Computed values

With RPA@r²SCAN, we obtain for ZrPt$_2$S$_2$Se$_4$ [#156] a ΔH$_f$ of -0.82 eV per atom.
With rev-vdW-DF2, we obtain for TaRe$_2$S$_2$Se$_4$ [#156] a ΔH$_f$ of -0.47 eV per atom.
With r²SCAN+D3(BJ), we obtain for HfNbS$_4$ (hafnium niobium sulfide) [#12] an avg. NN distance at the Nb site (6 neighbors) of 2.485 Å.
Calculations on HfZr$_4$C$_4$P [#139] with DFT (LDA) (remark: doubtful: it includes the strain energy of another functional's geometry) yield a ΔH$_f$ of -0.96 eV per atom.
Calculations on CoRh$_2$Se$_2$S$_2$ [#74] with hybrid DFT (HSE06) (remark: doubtful: it includes the strain energy of another functional's geometry) yield a ΔH$_f$ of -0.41 eV per atom.
Calculations on BaPdS$_2$O [#63] with MACE-MPA-0 (machine-learned potential) (remark: without LO-TO splitting) yield a highest Γ-point phonon frequency of 407 cm-1.
With PBEsol+SOC, we obtain for Sn5Ge10Pb [P3m1] a calculated VBM–CBM gap of 0.00 eV.
With mBEEF, we obtain for K2VBr6 [Fm-3m] (spins ferromagnetic) (remark: doubtful: it includes the strain energy of another functional's geometry) a ΔH$_f$ of -1.45 eV per atom.
With optPBE-vdW, we obtain for La$_3$Pt$_2$Ge$_2$ (lanthanum platinum germanide) [#71] an electronic DOS in a window of about ±0.2 eV centered on the Fermi energy of 0.791 states/eV per atom.
Calculations on BeAg2GeO4 [I-4] with DFT-PBEsol yield a lowest optical phonon frequency at Γ (imaginary shown as negative) of 53.53 cm-1.
With rVV10, we obtain for C$_{18}$H$_{10}$Cl$_2$O$_2$S$_2$ [#2] (at 1 GPa) (remark: doubtful) an electron band mass of 4.82 m_0.
With MS-PBEl, we obtain for VSn$_2$Se$_6$ (vanadium tin selenide) [#12] an electronic DOS in a window of about ±0.2 eV centered on the Fermi energy of 0.287 states/eV per atom, a degree of spin polarisation around E$_F$ of 68.55 % and a highest spin magnetic moment among all atomic sites of 1.448 Bohr magnetons.
With G0W0+BSE, we obtain for B-ditantalum pentoxide [#15] (+1% biaxial strain in the (100) plane) an exciton binding energy (lowest direct state) of 0.466 eV, a lowest bright exciton energy of 4.718 eV and a refractive index at 589 nm including excitonic effects of 2.338. In experiments on unstrained Ta2O5 (phase not stated), the refractive index is 2.24 (single crystal, at 514.5 nm).
Calculations on NaBaZnSb (sodium barium zinc antimonide) [#216] with hybrid DFT (HSE06) yield a calculated VBM–CBM gap of 1.03 eV.
Calculations on Hf5Bi4 [I4/m] (-1.6% biaxial strain in the (001) plane) with hybrid DFT (HSE06) yield a calculated VBM–CBM gap of 0.00 eV.
With optB88-vdW, we obtain for Ni$_3$SbI$_3$ [#6] a ΔH$_f$ of -0.13 eV per atom.
Calculations on V$_2$FeGaN (vanadium iron gallium nitride) [#123] with PET-OMat-S (machine-learned potential) (remark: without LO-TO splitting) yield a highest Γ-point phonon frequency of 644 cm-1.
With MS-PBEl, we obtain for Ba$_2$Mo$_2$PO$_5$ [#123] an electronic DOS in a window of about ±0.2 eV centered on the Fermi energy of 0.261 states/eV per atom.
With DFT-PBEsol, we obtain for Hf$_3$SnSi (hafnium tin silicide) [#65] a crystallographic density D$_x$ of 11.57 g cm⁻³, an average nearest-neighbor distance of 2.726 Å, a cell length a of 10.33 Å, a lattice constant b of 10.36 Å, a lattice constant c of 3.660 Å and a mean first-shell distance ⟨R⟩ for the Hf site of 3.048 Å.
With TASK, we obtain for VMoSiGe3 [Cm] an electronic DOS in a window of about ±0.4 eV centered on the Fermi energy of 0.319 states/eV per atom.
Calculations on MnIn$_2$SnO$_6$ (manganese indium tin oxide) [#146] (+3% biaxial strain in the (10-10) plane, other dimensions held) with PBEsol+DMFT yield a largest long-lived d-shell local moment in the paramagnetic state of 4.867 Bohr magnetons and a largest instantaneous d-shell magnetic moment of 4.880 Bohr magnetons.
With hybrid DFT (HSE06), we obtain for BaSr2ZnTe4 [P2/m] an electron band mass of 0.15 m_0.
With HSE12, we obtain for Mg$_3$Zn$_4$Se$_7$ (magnesium zinc selenide) [#160] an electron band mass of 0.17 m_0.
With hybrid DFT (HSE06), we obtain for MgZnSSe [P2/m] (remark: doubtful) a calculated direct gap E$_g$,dir of 0.724 eV.